DFT results

Crystal  Symmetry  System  Theory  Remark  Result
the transition state in the aqueous cleavage of the Al-N bond of [Al(OH)3-NH2]⁻ (a cluster model of AlN in an alkali) by water  -  3 further explicit waters, in pure water, hydrolysis; at this point: Al-N breaks  B3LYP-D4/C-PCM  -  length of the Al–N bond to the leaving group 2.785 angstrom; imaginary frequency magnitude 95 1/cm
reaction of adsorbed cyclo[CCH(O)CHCHCHCH] with adsorbed O to adsorbed cyclo[CCCH(O)CHCHCH] and OH on Ru(10-11)  -  -  harmonic transition-state theory on rev-vdW-DF2  this method missed its lab check on barriers  200 °C forward rate constant per site at unit coverages, log10(k/s⁻¹) -2.6; 300 °C forward rate constant per site at unit coverages, log10(k/s⁻¹) 0.2; 400 °C forward rate constant per site at unit coverages, log10(k/s⁻¹) 2.1; log10 of the reverse reaction rate per site in s⁻¹ at unit coverages and 300 °C 4.5
glassy InGaZnO4  -  Ga atom (bonded to 4 O; 3.11 Å from the defect) at an O vacancy (charge +2; the missing O was bonded to 2 Ga and 1 Zn; nearest metals Ga at 2.3 Å, Zn at 2.4 Å, Ga at 2.4 Å, Ga at 3.1 Å and In at 3.5 Å)  r²SCAN  not checked against measurements; a learned potential made the glass; without the cell's charged background, about 0.2 eV higher per unit of positive charge; with the core hole its sign may differ  ΔE_B(Ga 1s, initial state) with respect to the pristine-film Ga average 0.07 eV; initial-state ΔBE(Ga 1s) vs. the same atom without the defect 0.09 eV
a shorted capacitor of wurtzite Ga0.67Sc0.33N (0001) between Ti-ended TiN(111) electrodes  -  8 cation planes thick, ordered alloy with zigzag chains of the rarer cation, rock-salt TiN strained to fit the film, single domain  r2SCAN+rVV10  not checked against measurements; an interface reacted  out-of-plane polarisation at the film centre normalised to the bulk value 99 %
a free-standing (100) film of 6 cation layers cut from polar orthorhombic (Pca21) ZrO2  -  polar axis c, 1×2 cell, bare, doped with 2 Al for Zr and 1 O vacancy per 51 Å² cell, dopants in the outermost cation layer  r2SCAN+rVV10  not checked against measurements  solution energy relative to corundum and monoclinic ZrO2 0.110 eV per Al; doping-induced shift of the dopant-side vacuum level relative to the far-side vacuum level 0.52 eV
BiPdTe  #198  r2SCAN structure  r2SCAN + SOC + Boltzmann transport with a constant relaxation time  the same calculation in r2SCAN missed its lab check on Hall coefficients for a constant mean free path; without dispersion, so weakly bound layers or chains may lie too far apart; the mean Hall coefficient's sign depends on the scattering that is assumed  initial slope dρ_H/dB of the ordinary Hall resistivity at 295 K (negative if electron-like) -1.54 ×10⁻¹⁰ m³/C
single Ag_Si defect 4.2 Å beneath the Si-terminated TaSi2(10-12) surface  -  -  BEEF-vdW on rescaled rev-vdW-DF2 geometries  the same calculation in rev-vdW-DF2 missed its lab check on pure metals  E_f(Ag_Si) with respect to solid Ag and Si 2.55 eV
Cl on O's site in amorphous Ga2O3  -  mean over sites, Fermi level at the conduction band minimum, against ½Cl2 and ½O2  DD-PBE0  a learned potential made the glass; not checked against measurements  formation energy of the defect in the +1 charge state 4.15 eV; formation energy of the defect in the -1 charge state 3.00 eV